Task: estimate the r²SCAN+rVV10 result for the reaction O-H* + AlH3(NEtMe2) → O-AlH2(NEtMe2)* + H2 (first ligand exchange) on low-cristobalite SiO₂(101) carrying 4.9 single (Q³) SiOH groups per 100 Å² (1.63 nm² cell) (remark: not checked against measurements).
Answer: energy of adsorption of the unreacted species (exothermic taken as negative) -0.89 eV, final-state energy with the by-product desorbed, referenced to the isolated reactants -2.20 eV, reaction energy from isolated reactants to adsorbed products (before desorption) -2.29 eV and desorption energy of the gaseous byproduct 0.08 eV

Task: estimate the r²SCAN+rVV10 result for the etch step (*Si)3SiF + NF3(g) → (*Si)2SiF2 + *Si(NF2) (NF3 breaking the Si-Si back bond) on Si(111) with every top Si atom bearing a single F (1.15 nm² cell) (remark: not checked against measurements).
Answer: adsorption energy of the unreacted molecule (negative = exothermic) -0.19 eV and E_rxn at the lowest-energy site found, separated reactants → product -1.39 eV

Q: What does HSE06-D3(BJ)//r²SCAN+rVV10 with a ωB97M-V cluster correction give for the reaction GeCl2(g) → GeCl2* (addition to dangling bonds; the Ge atom bridges the two sites) at the two atoms of one dimer (bare Ge and bare Ge) on otherwise Cl-covered Ge(001)-2×1 (2.56 nm² cell) (remark: not checked against measurements; one of the step's bonds has already formed)?
A: The precursor-state adsorption energy before reaction (negative = bound) is -0.52 eV.

Q: What does RPBE//r²SCAN+rVV10 give for the etch step Cl2(g) → 2 Cl (each on 1 Si) (Cl2 breaking its Cl-Cl bond) on bare 4H-SiC(11-20) (1.07 nm² cell) (remark: not checked against measurements)?
A: The adsorption energy of the unreacted molecule (negative = exothermic) is -0.18 eV.